Simulation summary

the aqueous oxidation of the Ge-Si bond of Ge(OH)2F-SiH3 (a cluster model of SiGe) by HO2⁻ (3 further explicit waters, etchant at 1 mol/L, multistep oxidation) was studied in ωB97M-V/SMD//B3LYP-D4 (remark: this method missed its lab check), where its electronic energy of the fourth transition state relative to the separated reactants (Si-O forms and 2 H transfers) equals -88.2 kJ/mol, its electronic energy of the fourth intermediate relative to the separated reactants (with the bond broken and nothing in its place) equals -129.6 kJ/mol, its electronic energy of the fifth transition state relative to the separated reactants (Si-O breaks and H transfer) equals -117.9 kJ/mol, its electronic energy of the fifth intermediate relative to the separated reactants (with the bond broken and nothing in its place) equals -164.6 kJ/mol, its electronic energy of the sixth transition state relative to the separated reactants (Ge-O forms, O-O breaks and H transfer) equals -71.4 kJ/mol and its electronic energy of the product complex relative to the separated reactants equals -566.6 kJ/mol.